a single Nb adatom at an A step (with a square microfacet) of Ni(111)
functional: transition-state theory on RPBE
remark: the same calculation in r2SCAN+rVV10 missed its lab check on barriers; the adatom is metastable, as it's lower once it enters or rearranges the surface; only a scale, as the barrier is under 3 kT
k_terrace per path for hopping (T = 100 °C): 1.8e+11 s⁻¹
k_terrace per path for hopping (T = 250 °C): 4e+11 s⁻¹
k_terrace per path for hopping (T = 400 °C): 6.3e+11 s⁻¹

hydroxylated hexagonal La2O3(0001), with 10.0 OH per nm², reaction OH* + tBuOH → OtBu* + H2O (surface group's replacement), 1.20 nm² cell
functional: HSE06-D3(BJ)//r2SCAN+rVV10
remark: not checked against measurements; no saddle was found; the barrier may be largely the molecule's release from another site; the product isn't quite the equation's
barrier height referenced to the adsorbed state: 1.11 eV

orthorhombic NiSi in Pnma, #62, calcium diffusion by exchange with a vacancy, Si-site species + V_Si pair, cell setting b < a < c, chemical-potential range cut off by elemental precipitation or spontaneous vacancies, stability against other compounds not imposed
functional: RPBE on r2SCAN geometries
remark: the same calculation in r2SCAN missed its lab check; an upper bound; diffusion in real samples may be far faster
Ni-rich activation energy for diffusion via equilibrium vacancies: 1.30 eV
Si-rich activation energy for diffusion via equilibrium vacancies: 2.22 eV

4H-SiC, substitutional cadmium on the silicon site, 4H structure, Si h-site, defect charge 0, spin state S = 1, approximate point group Cs
functional: PBEsol on HSE06 geometries
sum of C atomic spin populations: 1.69 electrons
sum of Cd atomic spin populations: 0.15 electrons
sum of Si atomic spin populations: 0.16 electrons

otherwise H-covered Ge(001)-2×1, reaction PH2* + H* → PH* + H2(g) (elimination from an adsorbed fragment; the group's H leaves with the other site's H) at neighbouring atoms of two dimers in one row (Ge-PH2 and Ge-H), 2.56 nm² cell
functional: r2SCAN+rVV10
transition-state interatomic distance of the H–H bond made in the reaction: 0.76 Å
TS bond length of the P–H bond that is cleaved: 2.51 Å
TS bond length of the Ge–H bond that is cleaved: 2.62 Å
lower bound on the magnitude of the imaginary frequency at the transition state: 146 cm⁻¹

Si-Si scission of SiH(OH)-SiH2 in the ring SiH(OH)(SiH2)5 by OH⁻, aqueous phase, a-Si cluster model, 1 M etchant, 3 more waters treated explicitly, associative channel
functional: ωB97M-V/C-PCM//B3LYP-D4
remark: this method missed its lab check; the change with temperature is unreliable
log10(k_Eyring/s⁻¹) per bond at 80 °C with 1 mol/L etchant: 5.7

CaMgSi2O6 (amorphous), reaction Mg-O + HF → Mg-F + H-O of one molecule with one Mg-O bond, attack at Mg in 4-fold O coordination, breaking a typical 2.14 Å bond to O, which has 1 Si and 3 Mg nearest neighbors and bond angles of 88°, 116° and 133° with that bond
functional: r2SCAN+rVV10
remark: a learned potential made the glass
computed Γ-point band gap of the cell before the molecule is introduced: 4.63 eV

sapphire (Al2O3), complex formed by substitutional fluorine on the oxygen site and a hydrogen interstitial defect, overall spin moment 1 μB when the defect charge is +3, 0 μB when it is +2, metastable arrangement when it is +3
functional: r2SCAN
remark: the pair isn't bound at some charges; one charge would lose its carrier to a band; such values missed their lab check
ħΩ (charge +3, +3/+2 configuration coordinate): 48 meV
reorganisation energy λ for q = +2, starting at the q = +3 equilibrium geometry: 1.29 eV
electron–phonon coupling strength (Huang–Rhys factor) in charge state +2, from the geometry of charge state +3: 18
ħΩ (charge +2, +3/+2 configuration coordinate): 62 meV
luminescence band width at 0 K for capture of an electron by the defect with charge +3: 0.79 eV

Cu2O in Pn-3m, Na on Cu's site next to interstitial H, in its lowest form at each charge
functional: HSEsol
remark: the supercell may bias an open shell's anisotropy; not checked against measurements
algebraically smallest eigenvalue of Pij, the elastic dipole tensor, in the 0 charge state (positive if the crystal expands): 5.7 eV
intermediate principal elastic dipole component, charge 0 (sign convention: positive = expansive): 7.2 eV
largest eigenvalue of the defect force-dipole tensor at charge 0 (positive when the defect expands the lattice): 9.1 eV

gaseous Fe(iPr-amd)2, name: bis(N,N'-diisopropylacetamidinato)iron
functional: binary-encounter-Bethe (BEB) theory on Hartree-Fock orbitals with an ωB97M-V threshold
remark: not checked against measurements
electron-impact ionisation rate coefficient for Maxwellian electrons at kT = 2 eV: 1.3e-15 m³/s
electron-impact ionisation rate coefficient for Maxwellian electrons at kT = 3 eV: 9.3e-15 m³/s
electron-impact ionisation rate coefficient for Maxwellian electrons at kT = 5 eV: 6e-14 m³/s
electron-impact ionisation rate coefficient for Maxwellian electrons at kT = 10 eV: 3.3e-13 m³/s

interfacial diffusion of Mo at the Ir(111)/α-quartz SiO2(0001) coincidence interface with O termination, periodic interface cell with 13:4 surface cells, 13.9° between the lattices, SiO2 strain -0.4% × -0.4%
functional: r2SCAN
remark: this method missed its lab check; an idealized interface; metastable, as the host can rebuild around the defect
Em of the Mo interstitial/interstitialcy along [-101]: 1.87 eV
Em of the Mo interstitial/interstitialcy along [1-21]: 1.87 eV

the (21-31) twin boundary in hcp Zr
functional: r2SCAN
remark: may depend on the cell's size
minimum Zr–Zr separation: 2.76 Å

H3PO4-mediated Si–O bond scission in the SiO2 model cluster SiF3-OSi(OH)3 in water, 1 M etchant, 2 more waters treated explicitly, associative channel
functional: LC-ωPBE-D3(BJ)/SMD//B3LYP-D4
remark: this method missed its lab check; the change with temperature is unreliable; a lower path may exist
log10(k_Eyring/s⁻¹) per bond at 80 °C with 1 mol/L etchant: 4.9
log10(k_Eyring/s⁻¹) per bond at 160 °C with 1 mol/L etchant: 4.2

reaction Al(C2H5)3* + CuI* → Al(C2H5)3I* + Cu* on Al/Cu-terminated θ-CuAl2(101)
functional: optB88-vdW//rev-vdW-DF2
remark: the same calculation in rev-vdW-DF2 missed its lab check; only an estimate, as no saddle converged
activation energy relative to the separately adsorbed reactants: 1.12 eV

elementary step SiH3N(CH3)2* → SiH2N(CH3)2* + H* on the Ir-precovered (19.1 per nm²) Si-terminated IrSi(011) surface, axes b < a < c, 1.57 nm² of surface per periodic cell
functional: r2SCAN+rVV10//rev-vdW-DF2
remark: the same calculation in rev-vdW-DF2 missed its lab check on clean surfaces' barriers; the saddle is mainly another motion than the bond's breaking; the clean surface's value is doubtful
coverage-induced shift of the transition-state energy from its clean-surface value, both relative to the gas phase: -0.07 eV

bare CoSi2(111), ending in a Si-Co-Si trilayer, surface Si atom (bonded to 3 Co and 3 Si, and to C of the adsorbate; level with the adsorbate-free surface's top heavy atom) beside reacted AlMeCl2 (split into AlCl2 (on Co) and CH3 (on Si)), coverage 0.91 per nm²
functional: r2SCAN on r2SCAN+rVV10 geometries
remark: other products may be lower
ground-state q_Bader(Si): 1.08 e
Bader charge on Si in the core-hole state, including the charge of the hole: 0.02 e

amorphous In-Zn oxide (In:Zn = 1:3), Zn atom (bonded to 4 O at 1.96 to 2.05 Å), defect-free, quenched sample 6
functional: HSE06 on r2SCAN geometries
remark: such values missed their lab check; a learned potential made the glass
⁶⁷Zn NMR quadrupolar coupling parameter C_Q: 16.1 MHz

clean (100) surface of MgO, O atom (bonded to C, and to Mg of the surface; one of 2 alike) of intact adsorbed CoCp(CO)2, surface coverage 0.71 nm⁻²
functional: r2SCAN+rVV10
length of the O–C bond: 1.16 Å
O–Mg(surf) bond length: 2.46 Å
height relative to the topmost heavy atom of the surface before adsorption: 2.5 Å

tetragonal polymorph of Hf0.25Zr0.75O2 (P42/nmc) with titanium replacing 6.25% of the host cations, zero pressure, one Zr23Hf7Ti2O64 SQS
functional: r2SCAN+rVV10
effective coordination of Ti atoms: 4.2
average bond distance of Ti to its bonded neighbors: 1.889 Å
effective coordination of Zr atoms: 6.5
average bond distance of Zr to its bonded neighbors: 2.145 Å
effective coordination of Hf atoms: 6.5
average bond distance of Hf to its bonded neighbors: 2.135 Å

elementary step SiH2I2* → SiHI2* + H* on the Si termination of TaSi2(10-12) at 7.9 nm⁻² Br precoverage, 1.53 nm² of surface per periodic cell
functional: r2SCAN+rVV10//rev-vdW-DF2
remark: the same calculation in rev-vdW-DF2 missed its lab check on clean surfaces' barriers; the layer has a lower arrangement that the search missed; the surface itself rearranges; the layer rearranges into a higher form than its reference, and a lower one may exist; may include a further rebuilding of the surface; the barrier may be far too high, as the top wasn't joined to the reactant; no saddle, as the path falls straight to the products
barrier along the proposed path, relative to the gas-phase reactant: 1.89 eV

H abstraction from adsorbed Ru(acac)2(CO)2, giving Ru(CH3C(O)CHC(CH2)O)(acac)(CO)2* and H*, on ruthenium(0001) bearing a C2H5 precoverage of 4.4 nm⁻², 1.59 nm² cell, acac: acetylacetonate
functional: RPBE//rev-vdW-DF2
remark: the layer rearranges into a higher form than its reference, and a lower one may exist; the search may have missed a lower arrangement of the layer; the top lies below the separated reactants or products
coverage-induced shift of the transition-state energy from its clean-surface value, both relative to the gas phase: 2.68 eV

monoclinic ZrO2 in P21/c, Cl on O's site next to Si on Zr's site, charge -1, on the O site with 3 Zr at 2.05 to 2.16 Å, atom: Si with 3 O at 1.68 to 1.78 Å, part of the defect
functional: PBEsol ΔSCF on r2SCAN geometries
remark: such values missed their lab check; the frozen core may make Si's shifts 10 to 20% too large
ΔEB(Si 2p) relative to Si_Zr (q = 0): -1.69 eV

oxygen at an interstitial site near the junction of orthorhombic-phase Hf0.5Zr0.5O2(100) and amorphous Al2O3, site in a-Al2O3 at 4.1 Å from interface no. 1, coordinated by 3 Al in the 0 state and by 3 Al in the -2 state
functional: HISS
remark: one site in one model; the defect moves or rebonds away from this site; its depth differs with its charge; the same calculation in HSE06 missed its lab check
effective correlation energy U_eff at charge state -1: -1.27 eV

2×1-reconstructed Si(100) surface with each dimer atom capped by a single hydrogen atom, reaction Si-H* + Ta(NMe2)5 → Si-NMe2* + TaH(NMe2)4 (ligand's swap with surface hydrogen), calculated in a cell of 1.18 square nanometers
functional: r2SCAN+rVV10
remark: its k-points omit Γ, so the gap may be too wide
vacuum-referenced highest occupied level of the unreacted slab: -5.26 eV
vacuum-referenced LUMO level of the slab prior to the reaction: -3.56 eV
top of the slab's occupied states referenced to vacuum after the step once any gaseous product has left: -4.87 eV